{"formula": "PbY2CdO6", "sg": "R3", "case": "lattice fixed to that of CdBi2PbO6", "xc": "HSE06", "calculated lowest direct band-gap energy E_dir [eV]": 2.626}